α-beryllium oxide, F_{O} center, charge state -1, Cs symmetry by RPBE at r²SCAN's lattice => bond length F-Be (the shortest at the defect) 1.498 Å